Computed values

HfO2(-111) (monoclinic, clean surface), ordered monolayer of the phosphonic acid C12H27O3P (R-PO(OH)2 → RPO3H* + H*, R = dodecyl, H* on a surface anion) by rev-vdW-DF2 (remark: this kind of calculation missed its lab check; at one density or more, a proton has passed between the heads, so the equation gives their average form; at one density or more, protons moved, so the layer isn't quite the equation's product) → optimal packing density in terms of energy per molecule, comparing 2.29 and 4.58 2.29 molecules/nm²
bare Mo(110) surface, ordered monolayer of the phosphonic acid C4H11O3P (R-PO(OH)2 → RPO3H* + ½ H2, R = butyl) by rev-vdW-DF2 (remark: this kind of calculation missed its lab check) → coverage Γ of lowest E per molecule (tested at 3.58, 4.09 and 4.77) 4.77 molecules/nm²
Si(100)-(2×1), with one H on each dimer atom, ordered monolayer of the alkyne C12H5F17 (Si-H* + R-C≡CH → Si-CH=CHR*, R = 1H,1H,2H,2H-perfluorodecyl) by BEEF-vdW on rev-vdW-DF2 geometries (remark: this kind of calculation missed its lab check) → optimal packing density in terms of energy per molecule, comparing 2.26 and 3.38 2.26 molecules/nm²
bare α-Al2O3(0001), ordered monolayer of the carboxylic acid C12H24O2 (R-COOH → RCOO* + H*, R = undecyl, H* on a surface anion) by BEEF-vdW on rev-vdW-DF2 geometries (remark: this kind of calculation missed its lab check) → coverage Γ of lowest E per molecule (tested at 2.56, 3.41 and 5.11) 3.41 molecules/nm²
WO3(001) (monoclinic, clean surface), ordered monolayer of the thiol C12H10S (R-SH → RS* + H*, R = biphenyl-4-yl, H* on a surface anion) by BEEF-vdW on rev-vdW-DF2 geometries (remark: this kind of calculation missed its lab check; at one density or more, protons moved, so the layer isn't quite the equation's product) → optimal packing density in terms of energy per molecule, comparing 1.84 and 3.69 3.69 molecules/nm²
bare Cu(111) surface, ordered monolayer of the carboxylic acid C7H5F9O2 (R-COOH → RCOO* + ½ H2, R = 1H,1H,2H,2H-perfluorohexyl) by optB88-vdW on rev-vdW-DF2 geometries (remark: this kind of calculation missed its lab check) → coverage Γ of lowest E per molecule (tested at 2.6, 3.04 and 3.64) 3.64 molecules/nm²
ZrO2(-111) (monoclinic, clean surface), ordered monolayer of the carboxylic acid C19H38O2 (R-COOH → RCOO* + H*, R = octadecyl, H* on a surface anion) by BEEF-vdW on rev-vdW-DF2 geometries (remark: this kind of calculation missed its lab check) → optimal packing density in terms of energy per molecule, comparing 2.25 and 4.51 2.25 molecules/nm²
bare TiN(100), ordered monolayer of the alkyne C10H18 (R-C≡CH → RCC* + ½ H2, R = octyl) by r²SCAN+rVV10 on rev-vdW-DF2 geometries (remark: this kind of calculation missed its lab check) → coverage Γ of lowest E per molecule (tested at 3.2, 3.74 and 4.48) 3.74 molecules/nm²
bare W(110) surface, ordered monolayer of the carboxylic acid C3H6O2 (R-COOH → RCOO* + ½ H2, R = ethyl) by optB88-vdW on rev-vdW-DF2 geometries (remark: this kind of calculation missed its lab check; at one density or more, a carboxylate has bent over, and binds through its carbon too) → coverage Γ of lowest E per molecule (tested at 3.54, 4.04 and 4.72) 4.72 molecules/nm²
unfunctionalized Cu2O(111), ordered monolayer of the phosphonic acid C6H2F5O3P (R-PO(OH)2 → RPO3H* + H*, R = pentafluorophenyl, H* on a surface anion) by r²SCAN+rVV10 on rev-vdW-DF2 geometries (remark: this kind of calculation missed its lab check; a non-stoichiometric surface may be more stable; at one density or more, includes a rearrangement of the surface; at one density or more, a proton has passed between the heads, so the equation gives their average form) → optimal packing density in terms of energy per molecule, comparing 2.15 and 3.23 3.23 molecules/nm²
bare Rh(111) surface, ordered monolayer of the phosphonic acid C12H27O3P (R-PO(OH)2 → RPO3H* + ½ H2, R = dodecyl) by optB88-vdW on rev-vdW-DF2 geometries (remark: this kind of calculation missed its lab check) → coverage Γ of lowest E per molecule (tested at 3.22, 4.02 and 4.6) 4.02 molecules/nm²
bare (101)-oriented anatase TiO2 substrate, ordered monolayer of the thiol C11H22S (R-SH → RS* + H*, R = undec-10-enyl, H* on a surface anion) by rev-vdW-DF2 (remark: this kind of calculation missed its lab check; at one density or more, protons moved, so the layer isn't quite the equation's product) → coverage Γ of lowest E per molecule (tested at 2.58, 3.45 and 5.17) 2.58 molecules/nm²